First-principles data

When Ga2La (P6/mmm) ((11-20) in-plane biaxial strain of -1.2%) is calculated with PET-MAD-S 1.6 (machine-learned potential), the lowest optical phonon at the zone centre (negative if imaginary) is -60.71 cm⁻¹.
We ran MACE-MPA-0 (machine-learned potential) on PtIrMnTi (Pmmm) and found that its lowest optical phonon at the zone centre (negative if imaginary) is 106.7 cm⁻¹.
We ran MACE-MPA-0 (machine-learned potential) on Pd3P2O8 (P-1) and found that its lowest optical phonon at the zone centre (negative if imaginary) is 95.44 cm⁻¹.
When Ga3Cu4MgCa2 (P-4m2) is calculated with PET-OMat-S (machine-learned potential), the lowest optical phonon at the zone centre (negative if imaginary) is 39.20 cm⁻¹.